Computed values

## wurtzite AlN with Lu on 33.3% of the cation sites, (0001) film at -2% biaxial strain, one quasi-random Al32Lu16N48 cell, uniform polarization reversal through the layered hexagonal structure
r²SCAN+rVV10 results
volume per cation site (at the transition state): 22.31 Å³
c/a ratio (at the transition state): 1.507
calculated band gap (at the transition state): 2.17 eV